Computed values

According to DFT (PBEsol), Zn2In (Pmmn) (remark: without LO-TO splitting) has a highest zone-center phonon frequency of 220 cm-1.

According to r2SCAN meta-GGA, In4BSb5 (Imm2) (+0.5% biaxial strain parallel to (001)) (remark: without LO-TO splitting) has a highest zone-center phonon frequency of 523 cm-1.

At the r²SCAN+D3(BJ) level, La4AsPBr4 (C2/m) (remark: without LO-TO splitting) shows a highest zone-center phonon frequency of 270 cm-1.

According to SevenNet-l3i5+D3(BJ) (machine-learned potential), CdSbO2F (P21/m) (-0.5% biaxial strain in the (100) plane) (remark: without LO-TO splitting) has a highest zone-center phonon frequency of 639 cm-1.